DFT results

Within WC, CaAlIn5 [P4/mmm, no. 123] is found to have a D(E) averaged from about 0.2 eV below to about 0.2 eV above E_F of 0.369 states/eV per atom.
Ca2Au2Ag2SiGe3 [C2] was studied in DFT-r2SCAN, where its E_f equals -0.41 eV/atom.
Sn2Ge4SiC [Fmm2] was studied in GFN1-xTB (tight binding), where its lowest Γ-point phonon frequency excluding acoustic modes (imaginary reported as negative) equals 37.84 1/cm.
Within PET-MAD-S 1.6+D3(BJ) (machine-learned potential), InGa4BAs6 [P3m1, no. 156] is found to have an elastic stiffness coefficient c44 of 37.03 GPa, a Poisson's ratio (Hill) of 0.255, an estimated Vickers hardness (empirical correlation) of 6.250 GPa, a longitudinal wave velocity of the polycrystalline aggregate of 4.816 km s⁻¹, a transverse sound velocity v_t of the polycrystalline aggregate of 2.762 km s⁻¹ and a θ_D from the mean sound velocity of 327.1 K.
Li3Ti3Ir3SnSi2 [Imm2] (+1.5% biaxial strain in the (100) plane) was studied in DFT-r2SCAN, where its strain-induced change in total energy equals 6.590 meV atom⁻¹ and its mean in-plane stress σ_∥ (positive = tensile) equals 4.889 GPa.
Within HSE06+BSE, Mg3SSe2 [Immm, no. 71] (under biaxial strain of +1% in the (001) plane) is found to have a n_BSE(589 nm) of 2.651.
CaO2 [Immm, no. 71] was studied in DFT-PBEsol, where its static ε_r equals 9.7.
Within SOGGA, Ca2Ge4AsP3 [Pm, no. 6] is found to have a D(E) averaged from about 0.2 eV below to about 0.2 eV above E_F of 0.088 states/eV per atom.
Within DFT (LDA), K2BeO2 [I4/mmm, no. 139] is found to have a CBM effective mass of 0.48 m0.
Within DFT-PBEsol, Cs2PbBr4 [C2/m, no. 12] (under biaxial strain of +1% in the (010) plane) is found to have an average volume per atom of 39.0 Å³/atom.
Mg4Au4Al3Ga [P-43m, no. 215] was studied in DFT-r2SCAN, where its average volume per atom equals 19.8 Å³/atom.
Hg4STe3 [R3m, no. 160] was studied in DFT-r2SCAN, where its ρ_calc equals 7.645 g/cm^3, its avg. NN distance r_NN equals 2.739 Å, its a equals 4.540 Å, its lattice parameter c equals 44.43 Å and its ⟨d⟩ from the Hg site to its 4 NNs equals 2.783 Å.
Within DFT-HSE06, Cu2ZnTiS2Se2 [Fmm2, no. 42] is found to have a CBM effective mass of 1.13 m0.
ScZnGaIn [Pmmm, no. 47] was studied in DFT-r2SCAN, where its ρ_calc equals 6.654 g/cm^3, its avg. NN distance r_NN equals 2.928 Å, its a equals 4.123 Å, its b-axis lattice constant equals 4.160 Å, its lattice parameter c equals 4.291 Å and its ⟨d⟩ from the In site to its 12 NNs equals 2.964 Å.
Nb5Mo [Cmmm, no. 65] was studied in r²SCAN-L, where its average volume per atom equals 17.7 Å³/atom.
BaIr2Cu [R3m, no. 160] was studied in WC, where its calculated energy band gap equals 0.00 eV.